Simulation summary

1. RbTlSe$_{2}$ in I4/mcm, #140: hybrid DFT (HSE06) calculated E$_{gap}$ 1.9 eV
2. MgZn$_{3}$Se$_{4}$ in P$\bar{4}$m2, #115: an optimally tuned hybrid with spin-orbit coupling calculated E$_{gap}$ 3.4 eV